Simulation summary

the gas-phase reaction Al(CH3CH(CH2)CH3)2(iPr-amd) → Al(CH3CH(CH3)NC(CH3)NCHCH3)(CH3CH(CH2)CH3)2 + CH3 (iPr-amd: N,N'-diisopropylacetamidinate) was studied in a collision-limit estimate on ωB97M(2)//PBE0-D3(BJ) with Lindemann falloff (remark: not checked against measurements), where its log10 of the upper limit to the rate constant in s⁻¹ at 300 °C in 100 Pa of N2 equals -10.5.
H2 adsorbed on amorphous HfO2 (6.7 OH per nm²) with Ru(EtCp)2 chemisorbed at a surface O-H site as O-Ru(EtCp)* after loss of one ethylcyclopentadiene molecule (surface cell area 1.19 nm²) was studied in rev-vdW-DF2//r²SCAN+rVV10 (remark: not checked against measurements; one patch of a glass that a learned potential made; the adsorbed molecule has a nearly broken bond; the reference surface relaxed to a lower form), where its adsorption energy of the intact molecule, negative when bound equals -0.17 eV.
An In atom (neighbours O at 2.07, 2.11, 2.12, 2.17 and 2.32 Å; nearest metal Zn at 3.05 Å; 4.99 Å from the defect) at an O vacancy (charge +1; the missing O was bonded to 2 In and 1 Zn; nearest metals In at 2.0 Å, Zn at 2.1 Å, In at 2.2 Å, In at 3.1 Å and In at 3.3 Å) in amorphous oxide of In and Zn in the atomic ratio 1:1 was studied in r2SCAN (remark: a learned potential made the glass; it may ionize in a larger cell; this form is never the stable one in HSE06), where its atomic s spin population ρ_s in the PAW sphere equals 0.002 electrons, its spin-up minus spin-down p occupancy of the atom's PAW sphere equals 0.001 electrons and its d-orbital spin population in the atom's PAW sphere equals 0.001 electrons.
Within PBEsol, w-Ga0.75Sc0.25N:In with In at 4.17% of cation sites (0 GPa, Ga34Sc12In2N48 quasirandom supercell, single configuration) (remark: not checked against measurements) is found to have a thickness-extensional coupling factor squared, k_t² of 6.9 %.
Within scalar-relativistic ωB97M-V, a pair of neutral Ti and La atoms in vacuum (lowest state identified, atoms colliding head-on, vs. initial relative kinetic energy) (remark: not checked against measurements) is found to have a distance of closest approach at 1000 eV of 0.611 Å and a distance of closest approach at 3000 eV of 0.4338 Å.
Within r²SCAN+rVV10, a Si atom (bonded to 3 H and N) of intact adsorbed SiH3(NMe2) on Ru(0001) slab with an ordered (2×2) overlayer of O adatoms in threefold hcp positions (¼ monolayer) (at a coverage of 0.99/nm²) (remark: at best metastable, as a reacted form is lower) is found to have a shortest Si-H bond distance of 1.47 Å, a longest Si-H bond distance of 1.49 Å, a silicon–nitrogen bond length of 1.80 Å and a z coordinate relative to the highest non-hydrogen atom of the slab without adsorbate of 2.0 Å.
Within r2SCAN, an O atom (bonded to 1 In and 2 Ga; to 2 In and 2 Ga without the defect; 2.45 Å from the defect) at interstitial H (charge -1; as a hydroxyl; nearest metals Zn at 2.4 Å, Ga at 2.4 Å, Ga at 2.8 Å, Ga at 3.4 Å and Ga at 3.6 Å) in amorphous InGaZnO4 generated with a cooling rate of 270 K/ps (remark: not checked against measurements; a learned potential made the glass; metals trap two of the electrons, and in HSE06 such forms are almost never as stable as charge +1; includes a lasting rearrangement of the glass; without the cell's charged background, about 0.2 eV higher per unit of positive charge; with the core hole its sign may differ) is found to have an initial-state O 1s binding energy relative to the average for oxygen in the defect-free film of -0.76 eV and a defect-induced initial-state shift in the O 1s binding energy of the same atom of -0.61 eV.
Within r²SCAN+rVV10, HfCl4 on fluorinated α-Al2O3(0001) (5.1 terminal and 5.1 bridging F per nm²) (associative (non-dissociative) adsorption at 0.73 nm⁻²) (remark: not checked against measurements) is found to have an adsorbate binding energy E_b (more negative = stronger binding) of -1.11 eV.
Within transition-state theory on r²SCAN-D4//PBE0-D3(BJ), the gas-phase reaction SiH2(NEt2)2 + NH3 → SiH(NH2)(NEt2)2 + H2 (remark: not checked against measurements; the barrier from the reactants' complex may be much higher) is found to have a log10 of the pseudo-first-order rate coefficient (s⁻¹) at 200 °C under 100 Pa of the co-reactant of -12.7, a log10 of the pseudo-first-order rate coefficient (s⁻¹) at 300 °C under 100 Pa of the co-reactant of -10.3 and a log10 of the pseudo-first-order rate coefficient (s⁻¹) at 400 °C under 100 Pa of the co-reactant of -8.5.
an O vacancy near the interface of amorphous Al2O3 on amorphous InGaZn4O7 (6.4 Å into the amorphous InGaZn4O7 from interface 1, at a site bonded to 1 Ga + 1 In + 2 Zn) was studied in r2SCAN (remark: one site in one model; the glass itself may hold the carrier; not converged with the cell's size; a lower structure may be missing; the same calculation in HSE06 missed its lab check), where its thermodynamic charge-state transition energy (+2/0) measured from the valence band top of amorphous InGaZn4O7 equals 1.24 eV.
The reaction Mo(CO)6 → Mo(CO)5* + CO on amorphous Si3N4, surface groups: 4.3 NH2/nm² + 4.3 NH/nm² (surface cell area 1.16 nm²) was studied in r²SCAN+rVV10 (remark: this method missed its lab check on barriers; its edge-sharing tetrahedra may be unusually reactive; one patch of a glass that a learned potential made; the slab has a lower form), where its E_TS − E_IS, with the adsorbed state as initial state (IS) equals 1.09 eV and its saddle-point energy relative to the isolated reactants equals 0.54 eV.
Th3P4-type La3Te4 (r²SCAN geometry) was studied in PBEsol (remark: without dispersion, so weakly bound layers or chains may lie too far apart), where its mean Fermi velocity v_F equals 2.27 ×10⁵ m/s.
the aqueous conversion of [Y(H2O)8]³⁺ (square antiprismatic, singlet) to [Y(H2O)9]³⁺ (tricapped trigonal prismatic, singlet) (equation balanced using liquid H2O) was studied in ωB97M-V/SMD//B3LYP-D4 with 12 explicit outer waters and a learned potential's vibrations (remark: not checked against measurements; unsure by about 10 kJ/mol), where its standard Gibbs free energy change at 25 °C equals 8.0 kJ/mol.
Within optB88-vdW//rev-vdW-DF2, the reaction Ti(CH3CH(CH3)O)3N* + H* → Ti(CH3CH(CH3)O)2N* + CH3CH(CH3)OH* on N/Ti-terminated TiN(100) (remark: this method puts whole depositions too far uphill) is found to have a reaction energy E_rxn, non-interacting separate adsorbates of 1.09 eV.
Within r2SCAN, wurtzite BeO with Zn on 4.17% of the cation sites (stress-free, one quasi-random Be46Zn2O48 cell) (remark: not checked against measurements) is found to have a unit-cell dimension a of 2.715 Å and a c-axis lattice parameter of 4.409 Å.
Within DD-RSH-CAM, tantalum on the germanium site (Ta(Ge)) in α-GeTe (R3m, rhombohedral) (remark: spin-orbit coupling matters here, and is left out; less sure for a partly filled d or f shell; this method missed its lab check) is found to have a charge-state transition level (0/+) referenced to the VBM of 0.19 eV and a charge-state transition level (0/+) under the CBM of 0.36 eV.